{"compound": "Cd3MgSeTe3", "space_group": "No. 6", "system": "constrained to the MgCd3STe3 lattice", "method": "MACE-MPA-0 (machine-learned potential)", "remark": "without LO-TO splitting", "top zone-centre optical mode [cm-1]": 258}
{"compound": "Co6HfNbSc4", "space_group": "No. 139", "method": "GGA-PBEsol", "remark": "without LO-TO splitting", "top zone-centre optical mode [cm-1]": 284}
{"compound": "Nb6PdW", "space_group": "No. 139", "method": "HSE06", "remark": "without LO-TO splitting", "top zone-centre optical mode [cm-1]": 248}
{"compound": "AlGaSe3", "space_group": "No. 161", "method": "GGA-PBEsol", "remark": "without LO-TO splitting", "top zone-centre optical mode [cm-1]": 306}
{"compound": "Ba3SiO", "space_group": "Imma", "system": "at 6 GPa", "method": "GGA-PBEsol", "remark": "without LO-TO splitting", "top zone-centre optical mode [cm-1]": 369}
{"compound": "Eu2Pd3", "space_group": "No. 71", "method": "GGA-PBEsol", "remark": "without LO-TO splitting", "top zone-centre optical mode [cm-1]": 202}
{"compound": "AlPtV", "space_group": "No. 216", "method": "PET-MAD-S 1.6 (machine-learned potential)", "remark": "without LO-TO splitting", "top zone-centre optical mode [cm-1]": 307}
{"compound": "Br3Cl2In2Tl3", "space_group": "No. 8", "method": "HSE06", "remark": "without LO-TO splitting", "top zone-centre optical mode [cm-1]": 116}
{"compound": "In5N3P2", "space_group": "No. 160", "method": "GGA-PBEsol", "remark": "without LO-TO splitting", "top zone-centre optical mode [cm-1]": 534}
{"compound": "RaS2", "space_group": "C2/c", "system": "+1.6% biaxial strain in the (001) plane, other dimensions held", "method": "HSE06", "remark": "without LO-TO splitting", "top zone-centre optical mode [cm-1]": 489}
{"compound": "GaKS4Sn", "space_group": "No. 82", "system": "+1.5% (001) biaxial strain, out-of-plane dimension fixed", "method": "r²SCAN", "remark": "without LO-TO splitting", "top zone-centre optical mode [cm-1]": 364}
{"compound": "Ru2TaZr", "space_group": "No. 123", "method": "PET-OMat-S (machine-learned potential)", "remark": "without LO-TO splitting", "top zone-centre optical mode [cm-1]": 206}